Q: What does Stillinger-Weber (force field) give for Zn4SSe3 (P3m1) (-0.5% biaxial strain in the (0001) plane)?
A: The E_strain is 0.426 meV per atom and the average of the two in-plane principal stresses (tension taken as positive) is -0.627 GPa.

Task: estimate the PET-OMat-S (machine-learned potential) result for HfZr2CN2 (Immm, orthorhombic).
Answer: formation enthalpy -1.57 eV per atom

Task: estimate the MS-PBEl result for ordered K0.5Na0.5AgSe (P-3m1, trigonal).
Answer: cell volume per atom 25.9 Å^3/atom

Task: estimate the RPA@r²SCAN result for NbRhAl2 (P4/mmm).
Answer: formation enthalpy -0.71 eV per atom

Task: estimate the r²SCAN result for Hf3Rh6Zn2Ga (Immm, orthorhombic).
Answer: cell volume per atom 15.2 Å^3/atom

Q: What does LDA give for Sc4SbTe4 (C2/m) (-3% uniaxial strain along [001])?
A: The cell volume per atom is 25.4 Å^3/atom.

Task: estimate the PET-OMat-S (machine-learned potential) result for Mg5ZnO6 (P-3m1) (+0.75% biaxial strain in the (0001) plane).
Answer: cell volume per atom 9.9 Å^3/atom

Q: What does r²SCAN+D4 give for Li2AgBiS4 (I-42m, tetragonal) (remark: without LO-TO splitting)?
A: The highest optical phonon frequency at Γ is 401 cm⁻¹.

Q: What does r²SCAN give for ScGaAl2N4 (Cmmm) (remark: without LO-TO splitting)?
A: The highest optical phonon frequency at Γ is 763 cm⁻¹.

Task: estimate the MACE-MPA-0 (machine-learned potential) result for HfRhCuAl (F-43m, cubic).
Answer: formation enthalpy -0.65 eV per atom

Task: estimate the GGA-PBEsol result for rock-salt caesium bromide.
Answer: cell volume per atom 46.4 Å^3/atom

Q: What does QSGW give for Mg2GeZnO4 (Pmm2, orthorhombic) (on the lattice of Mg2SnZnO4)?
A: The theoretical minimum vertical band gap is 4.235 eV.

Task: estimate the HISS+SOC result for ordered Ba0.25Ca0.75Al2 (P3m1, trigonal).
Answer: theoretical band gap 0.00 eV

Task: estimate the WC result for ordered CdS0.4Te0.6 (I-4m2, tetragonal).
Answer: electron effective mass m* 0.07 m0

Task: estimate the r²SCAN result for SrZn5 (F-43m) (remark: doubtful).
Answer: electronic DOS in a window of about ±0.2 eV centered on the Fermi energy 0.411 states/eV per atom

Task: estimate the r²SCAN result for Mg2ZnO3 (P-3m1, trigonal).
Answer: unit-cell parameter a 2.991 Å, c 7.306 Å, D_calc 4.751 g/cm3, mean nearest-neighbour distance 2.104 Å and average distance between Zn and its 6 nearest neighbours 2.135 Å

Q: What does GGA-PBEsol give for ordered In0.5Al0.5Sb (R3m, rhombohedral)?
A: The frequency of the lowest Γ-point optical mode (negative values denote imaginary frequencies) is 28.92 cm⁻¹.

Q: What does M05-2X give for In4NAs2Sb (I-4, tetragonal)?
A: The theoretical minimum vertical band gap is 1.914 eV.

Task: estimate the r²SCAN+D3(BJ)-ATM result for ordered Mg0.5Cd0.25Zn0.25Te (Pmm2, orthorhombic) (+3.38% shear strain between [010] and [100]).
Answer: static ε_r 8.8

Task: estimate the r²SCAN result for BaHfP2 (R-3m, rhombohedral).
Answer: cell volume per atom 24.6 Å^3/atom

Q: What does RPA@r²SCAN give for CaPdGa2Si (I4mm, tetragonal) (remark: doubtful: it includes the strain energy of another functional's geometry)?
A: The formation enthalpy is -0.57 eV per atom.

Q: What does BEEF-vdW give for Rb3K3OTe2 (Fmm2, orthorhombic)?
A: The theoretical band gap is 1.15 eV.

Q: What does GGA-PBEsol give for ordered Cd0.5Mg0.5Se0.25S0.75 (C2, monoclinic)?
A: The transverse wave speed c_T in a polycrystalline solid is 2.112 km/s and the Debye temperature (elastic) is 244.1 K.

Task: estimate the r²SCAN+D3(BJ)-ATM result for BaTa2F6 (P-31m, trigonal).
Answer: formation enthalpy -2.92 eV per atom